DFT results

Within PBEsol+D3(BJ), a sheet of Sb2Te3 (#166) (2 layers) is found to have an electron affinity of 4.1 eV. The (001) surface of Al4GeO8 (C2/m) (15.1 Å film) was studied in r2SCAN, where its electron affinity equals 4.1 eV. The (001) surface of LiAlO2 (P41212) (7.9 Å film) was studied in PBEsol+D3, where its electron affinity equals 2.6 eV. Within PBE+D3(BJ), the (10-10) surface of alpha-quartz SiO2 (7.1 Å film) (remark: doubtful: the cell's symmetry or starting geometry may have kept it from a lower structure) is found to have an electron affinity of 5.3 eV. In experiments on SiO2 (phase not stated), the electron affinity is 0.9 eV. The (110) surface of zinc-blende Si0.5Ge0.5 (#216) (15.9 Å film, hydrogen-capped) was studied in r2SCAN, where its electron affinity equals 3.5 eV. The (010) surface of Sn2Sb2Te5 (Cm) (12.4 Å film) was studied in PBEsol, where its electron affinity equals 4.1 eV. Within revPBE, the (11-20) surface of ordered Mg0.5Zn0.5O (#156) (8.2 Å film) is found to have an electron affinity of 3.4 eV. The (11-20) surface of CsLaNF (#160) (5.8 Å film) was studied in PBE0@PBE, where its electron affinity equals 0.8 eV. Within PBE+D3(BJ), a sheet of HfZr3Se8 (P-3m1) (2 layers) is found to have an electron affinity of 5.2 eV. The (110) surface of zinc-blende InP (F-43m) (12.5 Å film) was studied in PBEsol, where its electron affinity equals 4.1 eV. As measured, it has an electron affinity of 4.38 eV (single crystal, (110) face, photoelectric threshold minus gap). Within HSE06@PBE, the (100) surface of Ga2AlSb3 (#119) (4.4 Å film) is found to have an electron affinity of 3.7 eV. Within PW91, the (001) surface of scheelite-type BaWO4 (#88) (12.9 Å film) is found to have an electron affinity of 2.5 eV. Within PBEsol, the (100) surface of In3PAsSb (#44) (8.9 Å film) is found to have an electron affinity of 4.0 eV. Within PBE+D3(BJ), a sheet of PbHgSeTe (P63mc) (1 layer) (remark: doubtful) is found to have an electron affinity of 5.4 eV. A sheet of ordered MoS0.5Se1.5 (#11) (2 layers) was studied in optB86b-vdW, where its electron affinity equals 4.4 eV. Within PBE+U, a sheet of CrOCl is found to have an electron affinity of 4.6 eV.